Computed values

HSE06 ΔSCF on r2SCAN+rVV10 geometries predicts that a C atom (bonded to 3 H and N; one of 8 alike) of intact adsorbed Zr(NMe2)4 on hydroxylated monoclinic HfO2 (-111) facet with 2.3 terminal OH and 2.3 μ-OH groups per nm² (surface coverage 0.76 nm⁻²) (remark: its lab check passed, but had no case like this; at best metastable, as a reacted form is lower) has an E_B(C 1s) (adsorbate-free surface E_vac = 0, calibrated to one experimental line) of 290.12 eV.

r2SCAN ΔSCF on r2SCAN+rVV10 geometries gives a C atom (bonded to H and 2 C) of intact adsorbed acetylacetone (enol) on unpassivated silicon (100) in the p(2×2) tilted-dimer structure (surface coverage 0.85 nm⁻²) (remark: at best metastable, as a reacted form is lower) an E_B(C 1s) (adsorbate-free surface E_vac = 0, calibrated to one experimental line) of 289.00 eV.

PBEsol ΔSCF on r2SCAN+rVV10 geometries gives a C atom (bonded to 2 F and C, and to Si of the surface) of intact adsorbed hexafluorobutadiene on TiSi2(001) (Strukturbericht C54, clean surface) (surface coverage 0.64 nm⁻²) (remark: its lab check passed, but had no case like this; the thin slab distorts; the surface is metastable, as it has a lower form; at best metastable, as a reacted form is lower) a C 1s core-level binding energy relative to E_F (calibrated against one experimental peak) of 288.23 eV.

HSE06 ΔSCF on r2SCAN+rVV10 geometries predicts that a C atom (in a molecule with no bond to the surface; bonded to 3 H and C) of intact adsorbed EtOH on hydroxylated α-Al2O3(0001) (15.3 bridging OH/nm²) (surface coverage 0.73 nm⁻²) has an E_B(C 1s) (adsorbate-free surface E_vac = 0, calibrated to one experimental line) of 289.77 eV.

r2SCAN ΔSCF on r2SCAN+rVV10 geometries gives a C atom (in C4H10AlO4; bonded to 2 O and 2 C) of the adsorbed product of the step O-AlMe(OiPr)* + O3 → O-AlMe(OCMe2-OOOH)* (earlier: AlMe2(OiPr) monomer binds at O-H and loses Me as CH4) on α-cristobalite SiO2(101) with 4.9 single silanols per nm² (coverage 0.61 per nm²) (remark: its lab check passed, but had no case like this; the product may have lower forms) an E_B(C 1s) (adsorbate-free surface E_vac = 0, calibrated to one experimental line) of 293.29 eV.

PBEsol ΔSCF on r2SCAN+rVV10 geometries predicts that a C atom (bonded to 3 H and S) of intact adsorbed MeSH on clean RuAl(110) surface (surface coverage 1.00 nm⁻²) (remark: its lab check passed, but had no case like this; at best metastable, as a reacted form is lower) has a C 1s core-level binding energy relative to E_F (calibrated against one experimental peak) of 284.98 eV.

r2SCAN ΔSCF on r2SCAN+rVV10 geometries predicts that a C atom (bonded to 3 H and Zn) of intact adsorbed ZnMe2 on clean a-InGaZnO4 slab (surface coverage 0.86 nm⁻²) (remark: its lab check passed, but had no case like this; one small patch, and a learned potential made the glass; at best metastable, as a reacted form is lower) has an E_B(C 1s) (adsorbate-free surface E_vac = 0, calibrated to one experimental line) of 289.12 eV.

RPBE ΔSCF on r2SCAN+rVV10 geometries gives a C atom (in C6H15InN; bonded to 2 H, N and C) of reacted (3-dimethylaminopropyl)dimethylindium (split into C6H15InN (on Cu) and CH3 (on Cu)) on bare Cu(111) (coverage 1.14 per nm²) (remark: its lab check passed, but had no case like this; other products may be lower) a C 1s core-level binding energy relative to E_F (calibrated against one experimental peak) of 285.70 eV.

RPBE ΔSCF on r2SCAN+rVV10 geometries gives a C atom (in C10H24MoN3; bonded to N and 3 C; one of 2 alike) of reacted Mo(NtBu)2(NMe2)2 (split into C10H24MoN3 (on Mo) and C2H6N (on Mo)) on bare Mo(110) (coverage 0.65 per nm²) (remark: its lab check passed, but had no case like this; other products may be lower) a C 1s core-level binding energy relative to E_F (calibrated against one experimental peak) of 286.16 eV.

r2SCAN ΔSCF on r2SCAN+rVV10 geometries gives a C atom (bonded to 2 O and C) of intact adsorbed EtCOOH on bare NiAl(110) (coverage 1.08 per nm²) (remark: its lab check passed, but had no case like this) a C 1s core-level binding energy relative to E_F (calibrated against one experimental peak) of 287.79 eV.

RPBE ΔSCF on r2SCAN+rVV10 geometries predicts that a C atom (bonded to H and 2 C, and to Ir of the surface; C-C 1.50 to 1.52 Å, C-surface Ir 2.10 Å; one of 2 alike) of intact adsorbed RuCp2 on bare Ir(111) (coverage 0.98 per nm²) (remark: its lab check passed, but had no case like this; partly dissociated, with a bond stretched by over 18%; at best metastable, as a reacted form is lower) has a C 1s core-level binding energy relative to E_F (calibrated against one experimental peak) of 283.65 eV.

PBEsol ΔSCF on r2SCAN+rVV10 geometries gives a C atom (bonded to 3 H and C; C-C 1.52 Å) of intact adsorbed acetylacetone (enol) on pristine (0001) facet of β-phase Si3N4 (surface coverage 0.67 nm⁻²) (remark: its lab check passed, but had no case like this; the surface is metastable, as it has a lower form; at best metastable, as a reacted form is lower) an E_B(C 1s) (adsorbate-free surface E_vac = 0, calibrated to one experimental line) of 290.72 eV.